Calculated properties

the (1 0 0) CaZn2Al2 surface [I4/mmm] (4.1 Å film) was studied in DFT-r2SCAN, where its density of states within about 0.2 eV of the Fermi level equals 0.637 states/eV per atom.
Within DFT-PBEsol, the (110) surface of CrMn2Si [P4/mmm] (7.9 Å film) (remark: doubtful) is found to have a density of states within about 0.2 eV of the Fermi level of 0.915 states/eV per atom, a spin polarisation near the Fermi level of -47.72 % and a largest spin moment on one atom of 1.590 μB.
the (1 0 0) CaRhSi surface [P4/nmm] (10.2 Å film) was studied in DFT-HSE06, where its density of states within about 0.2 eV of the Fermi level equals 0.413 states/eV per atom.
the (1 0 0) V2Mo13 surface [P-1] (10.2 Å film) was studied in BLYP, where its density of states within about 0.2 eV of the Fermi level equals 0.769 states/eV per atom.